Simulation summary

Calculations on MnNiAs [Pnma] with r²SCAN yield a crystal density of 7.53 g/cm3, a decomposition energy (negative if stable) of 17 meV atom⁻¹, an E_coh per atom of 3.98 eV atom⁻¹ and a density of states at the Fermi energy of 0.24 per eV per atom.
With r²SCAN, we obtain for LiPb24O48 [P-4] (no spin) a crystal density of 9.32 g/cm3, an E_coh per atom of 3.82 eV atom⁻¹ and a density of states at the Fermi energy of 0.022 per eV per atom.
With r²SCAN, we obtain for Pm4S5Sr [R-3m] a crystal density of 5.74 g/cm3, a decomposition energy (negative if stable) of 7 meV atom⁻¹ and a density of states at the Fermi energy of 0.32 per eV per atom.
With r²SCAN, we obtain for ordered Ba0.25Sr0.75 [Pm-3m] a crystal density of 2.76 g/cm3, a decomposition energy (negative if stable) of 27 meV atom⁻¹, an E_coh per atom of 1.85 eV atom⁻¹ and a density of states at the Fermi energy of 0.92 per eV per atom.
Calculations on Nb4O5 [Cmmm] with r²SCAN yield a crystal density of 6.76 g/cm3, a decomposition energy (negative if stable) of 32 meV atom⁻¹, an E_coh per atom of 6.81 eV atom⁻¹ and a density of states at the Fermi energy of 0.24 per eV per atom.
With r2SCAN+rVV10, we obtain for CuGd2RbSe4 [Cmcm] a crystal density of 6.11 g/cm3, a decomposition energy (negative if stable) of -26 meV atom⁻¹ and an E_coh per atom of 4.78 eV atom⁻¹.
Calculations on CoCu3Al4 [P4/mmm] with r²SCAN yield a crystal density of 5.95 g/cm3, a decomposition energy (negative if stable) of 20 meV atom⁻¹, an E_coh per atom of 4.15 eV atom⁻¹ and a density of states at the Fermi energy of 0.16 per eV per atom.
Calculations on RbCN3H4 [Pnma] with r2SCAN+rVV10 yield a crystal density of 2.69 g/cm3, a decomposition energy (negative if stable) of -6 meV atom⁻¹ and an E_coh per atom of 3.99 eV atom⁻¹.
Calculations on V2Fe3Pt3 [Pmmm] with r²SCAN yield a crystal density of 13.01 g/cm3, a decomposition energy (negative if stable) of 31 meV atom⁻¹, an E_coh per atom of 5.47 eV atom⁻¹ and a density of states at the Fermi energy of 0.52 per eV per atom.
With r²SCAN, we obtain for LuN8Ti7 [Fm-3m] a crystal density of 6.52 g/cm3, a decomposition energy (negative if stable) of 54 meV atom⁻¹, an E_coh per atom of 6.62 eV atom⁻¹ and a density of states at the Fermi energy of 0.41 per eV per atom.
With HSE, we obtain for In11Mo12O48V [Cmmm] a crystal density of 6.31 g/cm3 and a decomposition energy (negative if stable) of 15 meV atom⁻¹.
Calculations on Ga15WSe40 [P1] with r2SCAN+rVV10 yield a crystal density of 5.07 g/cm3, a decomposition energy (negative if stable) of 77 meV atom⁻¹ and an E_coh per atom of 3.31 eV atom⁻¹.
With r²SCAN, we obtain for Ca6OSi2 [P2_1/c] a crystal density of 2.32 g/cm3, a decomposition energy (negative if stable) of 67 meV atom⁻¹ and an E_coh per atom of 3.77 eV atom⁻¹.
Calculations on δ′-dititanium nitride with r²SCAN yield a crystal density of 4.83 g/cm3, a decomposition energy (negative if stable) of 15 meV atom⁻¹, an E_coh per atom of 6.15 eV atom⁻¹ and a density of states at the Fermi energy of 0.40 per eV per atom. Experimentally, Ti2N (P42/mnm) has a density of 4.913 g/cm³ (X-ray density).
With r²SCAN, we obtain for Cd2MgMnTe4 [Pmm2] a crystal density of 4.97 g/cm3, a decomposition energy (negative if stable) of 9 meV atom⁻¹ and an E_coh per atom of 2.71 eV atom⁻¹.
With r2SCAN+rVV10, we obtain for AsGeSe [Pnna] a crystal density of 4.88 g/cm3, a decomposition energy (negative if stable) of -23 meV atom⁻¹ and an E_coh per atom of 3.48 eV atom⁻¹. In the lab, AsGeSe (Pnna) shows a density of 5.03 g/cm³ (X-ray density, X-ray diffraction).
With r²SCAN, we obtain for Ba7MoO16Sr8 [C2/m] a crystal density of 5.59 g/cm3, a decomposition energy (negative if stable) of 124 meV atom⁻¹ and an E_coh per atom of 5.18 eV atom⁻¹.
With r²SCAN, we obtain for Cu3Si2Sr [Cmcm] a crystal density of 5.70 g/cm3, an E_coh per atom of 4.06 eV atom⁻¹ and a density of states at the Fermi energy of 0.27 per eV per atom.
With r2SCAN+rVV10, we obtain for MnNa2O3 [C2/m] a crystal density of 4.06 g/cm3, a decomposition energy (negative if stable) of -79 meV atom⁻¹ and an E_coh per atom of 4.42 eV atom⁻¹.
With r2SCAN+rVV10, we obtain for Ruddlesden–Popper O7Sr3Ti2 [I4/mmm] a crystal density of 5.09 g/cm3 and an E_coh per atom of 6.43 eV atom⁻¹.
Calculations on C2H4B2O2 [C2/c] with r2SCAN+rVV10 yield a crystal density of 1.19 g/cm3, a decomposition energy (negative if stable) of 732 meV atom⁻¹ and an E_coh per atom of 4.56 eV atom⁻¹.
With r²SCAN, we obtain for ZrTe [P-6m2] a crystal density of 7.49 g/cm3, a decomposition energy (negative if stable) of -26 meV atom⁻¹, an E_coh per atom of 5.02 eV atom⁻¹ and a density of states at the Fermi energy of 0.12 per eV per atom.
Calculations on Ba4Ge2O [P2_1/m] with r2SCAN+rVV10 yield a crystal density of 4.98 g/cm3, a decomposition energy (negative if stable) of 120 meV atom⁻¹, an E_coh per atom of 4.05 eV atom⁻¹ and a density of states at the Fermi energy of 0.17 per eV per atom.
Calculations on Al35MoN36 [P3m1] with r²SCAN yield a crystal density of 3.40 g/cm3, a decomposition energy (negative if stable) of 51 meV atom⁻¹ and an E_coh per atom of 5.77 eV atom⁻¹.